Simulation summary

transition-state theory on PBEsol run on single Ta adatom at a close-packed step on vicinal Rh(100) (remark: the same calculation in r2SCAN+rVV10 missed its lab check on barriers) finished: k_edge per path for hopping along the step foot (T = 25 °C) = 0.0028 s⁻¹, k_edge per path for hopping along the step foot (T = 100 °C) = 3.0 s⁻¹, k_edge per path for hopping along the step foot (T = 250 °C) = 8600 s⁻¹, k_edge per path for hopping along the step foot (T = 400 °C) = 710000 s⁻¹
optB86b-vdW run on WSSe (S-W-Se upward) sliding atop WSSe (Se-W-S upward) from AbA BcB to AbA CaC stacking, under a normal load of 4 GPa, stacking sequence read from the bottom, uppercase = anion (remark: not checked against measurements; sensitive to the choice of valence shells) finished: shear domain wall energy (Frenkel-Kontorova model) = 1.525 eV/nm, tensile DW energy (FK model) = 2.400 eV/nm, Frenkel–Kontorova width of a tensile-type domain wall = 4.16 nm
HSE06 + one-dimensional multiphonon theory run on 4H-SiC (P63mc), As on Si's site next to Cl on C's site, on the hexagonal site of C and the hexagonal site of Si, net spin 1 μB at charge +1 and 0 μB at charge 0 (remark: depends on the cell's size; near or past the s-wave limit, so it only shows fast capture; such values missed their lab check badly, and real capture can be far faster) finished: electron capture cross-section σ_n at room temperature via direct multiphonon emission, defect charge q = +1 before capture = 1.6e-13 cm², electron capture cross-section σ_n at 150 K via direct multiphonon emission, defect charge q = +1 before capture = 2.8e-13 cm², electron capture cross-section σ_n at 450 K via direct multiphonon emission, defect charge q = +1 before capture = 1.3e-13 cm², electron capture coefficient C_n at room temperature by direct multiphonon capture, initial charge state +1 = 3.1e-06 cm³/s, apparent activation energy for thermally activated electron capture, from σ_n(T) near 300 K, capture at charge +1 = -0.02 eV
harmonic transition-state theory on r2SCAN+rVV10//rev-vdW-DF2 run on Mo(NH)F(a) + H(a) → Mo(NH)(a) + HF(a) step on a β-Mo2N(001) slab with both Mo and N in the terminating layer (remark: the same calculation in rev-vdW-DF2 missed its lab check on barriers; the program warned about an electronic state) finished: log10 of the reverse rate constant in s⁻¹ at 300 °C, per site at unit coverages = 11.2